First-principles data

## Hf4AlC2Bi (space group P-6m2)
r2SCAN meta-GGA results
volume-specific absorption cross-section σ_abs/V of a small sphere in H₂O (400–700 nm): 18 μm²/μm³
volume-specific absorption cross-section σ_abs/V of a small sphere in H₂O (700–1350 nm): 5.4 μm²/μm³

## Ti-Mo-Sn compound Ti2MoSn (space group P4/mmm)
r2SCAN meta-GGA results
volume-specific absorption cross-section σ_abs/V of a small sphere in H₂O (400–700 nm): 11 μm²/μm³
volume-specific absorption cross-section σ_abs/V of a small sphere in H₂O (700–1350 nm): 3.9 μm²/μm³

## Fe-Ir-Al compound FeIrAl2 (space group Fm-3m)
r2SCAN meta-GGA results
volume-specific absorption cross-section σ_abs/V of a small sphere in H₂O (400–700 nm): 19 μm²/μm³
volume-specific absorption cross-section σ_abs/V of a small sphere in H₂O (700–1350 nm): 5.5 μm²/μm³

## Sr-La-Au compound SrLaAu2 (space group Amm2)
r2SCAN meta-GGA results
volume-specific absorption cross-section σ_abs/V of a small sphere in H₂O (400–700 nm): 36 μm²/μm³
volume-specific absorption cross-section σ_abs/V of a small sphere in H₂O (700–1350 nm): 6.4 μm²/μm³

## Pd7SnSb2Te2 (space group I4/mmm)
r2SCAN meta-GGA results
volume-specific absorption cross-section σ_abs/V of a small sphere in H₂O (400–700 nm): 20 μm²/μm³
volume-specific absorption cross-section σ_abs/V of a small sphere in H₂O (700–1350 nm): 3.5 μm²/μm³

## Mn-Ir-Zn-Ga compound MnIrZnGa (space group F-43m)
r2SCAN meta-GGA results
volume-specific absorption cross-section σ_abs/V of a small sphere in H₂O (400–700 nm): 21 μm²/μm³
volume-specific absorption cross-section σ_abs/V of a small sphere in H₂O (700–1350 nm): 8.5 μm²/μm³

## BaPtGeSi2 (space group I4mm)
r2SCAN meta-GGA results
volume-specific absorption cross-section σ_abs/V of a small sphere in H₂O (400–700 nm): 15 μm²/μm³
volume-specific absorption cross-section σ_abs/V of a small sphere in H₂O (700–1350 nm): 5.4 μm²/μm³

## Ac4RhPtBr2 (space group P2/m)
r2SCAN+rVV10 results
volume-specific absorption cross-section σ_abs/V of a small sphere in H₂O (400–700 nm): 22 μm²/μm³
volume-specific absorption cross-section σ_abs/V of a small sphere in H₂O (700–1350 nm): 7.7 μm²/μm³

## IrInGa (space group Pnma)
r2SCAN meta-GGA results
volume-specific absorption cross-section σ_abs/V of a small sphere in H₂O (400–700 nm): 14 μm²/μm³
volume-specific absorption cross-section σ_abs/V of a small sphere in H₂O (700–1350 nm): 6.3 μm²/μm³

## Zr-Ta compound Zr2Ta (space group C2/m)
r2SCAN meta-GGA results
volume-specific absorption cross-section σ_abs/V of a small sphere in H₂O (400–700 nm): 15 μm²/μm³
volume-specific absorption cross-section σ_abs/V of a small sphere in H₂O (700–1350 nm): 4.0 μm²/μm³

## Sr2Cu4SbAs3 (space group P-4m2)
r2SCAN meta-GGA results
volume-specific absorption cross-section σ_abs/V of a small sphere in H₂O (400–700 nm): 14 μm²/μm³
volume-specific absorption cross-section σ_abs/V of a small sphere in H₂O (700–1350 nm): 9.1 μm²/μm³

## Ta6CrPt (space group I4/mmm)
r2SCAN meta-GGA results
volume-specific absorption cross-section σ_abs/V of a small sphere in H₂O (400–700 nm): 14 μm²/μm³
volume-specific absorption cross-section σ_abs/V of a small sphere in H₂O (700–1350 nm): 3.6 μm²/μm³

## Al5Si (aluminum silicide) (space group Cmmm)
r2SCAN meta-GGA results
volume-specific absorption cross-section σ_abs/V of a small sphere in H₂O (400–700 nm): 2.9 μm²/μm³
volume-specific absorption cross-section σ_abs/V of a small sphere in H₂O (700–1350 nm): 0.82 μm²/μm³

## Sc-Au-In compound Sc3Au2In (space group P-3m1)
r2SCAN meta-GGA results
volume-specific absorption cross-section σ_abs/V of a small sphere in H₂O (400–700 nm): 18 μm²/μm³
volume-specific absorption cross-section σ_abs/V of a small sphere in H₂O (700–1350 nm): 6.5 μm²/μm³

## Sr3Pd4Si2 (strontium palladium silicide) (space group C2/m)
r2SCAN meta-GGA results
volume-specific absorption cross-section σ_abs/V of a small sphere in H₂O (400–700 nm): 27 μm²/μm³
volume-specific absorption cross-section σ_abs/V of a small sphere in H₂O (700–1350 nm): 6.5 μm²/μm³

## Pd-Be compound PdBe12 (space group I4/mmm)
r2SCAN meta-GGA results
volume-specific absorption cross-section σ_abs/V of a small sphere in H₂O (400–700 nm): 11 μm²/μm³
volume-specific absorption cross-section σ_abs/V of a small sphere in H₂O (700–1350 nm): 5.8 μm²/μm³

## Tc2P3 (space group C2/m)
r2SCAN meta-GGA results
volume-specific absorption cross-section σ_abs/V of a small sphere in H₂O (400–700 nm): 6.7 μm²/μm³
volume-specific absorption cross-section σ_abs/V of a small sphere in H₂O (700–1350 nm): 4.2 μm²/μm³

## Sr2NiSn3 (space group Fmmm)
r2SCAN meta-GGA results
volume-specific absorption cross-section σ_abs/V of a small sphere in H₂O (400–700 nm): 16 μm²/μm³
volume-specific absorption cross-section σ_abs/V of a small sphere in H₂O (700–1350 nm): 6.6 μm²/μm³

## Y-Mg-Pd-Au compound Y3Mg3Pd2Au (space group P-62m)
r2SCAN meta-GGA results
volume-specific absorption cross-section σ_abs/V of a small sphere in H₂O (400–700 nm): 24 μm²/μm³
volume-specific absorption cross-section σ_abs/V of a small sphere in H₂O (700–1350 nm): 5.7 μm²/μm³

## CaLaY2As4 (calcium lanthanum yttrium arsenide) (space group P2/m)
r2SCAN+rVV10 results
volume-specific absorption cross-section σ_abs/V of a small sphere in H₂O (400–700 nm): 16 μm²/μm³
volume-specific absorption cross-section σ_abs/V of a small sphere in H₂O (700–1350 nm): 11 μm²/μm³

## Mg-Mo-Ru compound MgMoRu2 (space group P4/mmm)
r2SCAN meta-GGA results
volume-specific absorption cross-section σ_abs/V of a small sphere in H₂O (400–700 nm): 8.1 μm²/μm³
volume-specific absorption cross-section σ_abs/V of a small sphere in H₂O (700–1350 nm): 2.9 μm²/μm³

## CaAuZnAl2 (space group I4mm)
r2SCAN meta-GGA results
volume-specific absorption cross-section σ_abs/V of a small sphere in H₂O (400–700 nm): 18 μm²/μm³
volume-specific absorption cross-section σ_abs/V of a small sphere in H₂O (700–1350 nm): 5.3 μm²/μm³

## Pt2NiAl (space group Fm-3m)
r2SCAN meta-GGA results
volume-specific absorption cross-section σ_abs/V of a small sphere in H₂O (400–700 nm): 15 μm²/μm³
volume-specific absorption cross-section σ_abs/V of a small sphere in H₂O (700–1350 nm): 7.2 μm²/μm³

## Pt-Ag-Au compound Pt2Ag5Au5 (space group C2/m)
r2SCAN meta-GGA results
volume-specific absorption cross-section σ_abs/V of a small sphere in H₂O (400–700 nm): 24 μm²/μm³
volume-specific absorption cross-section σ_abs/V of a small sphere in H₂O (700–1350 nm): 4.1 μm²/μm³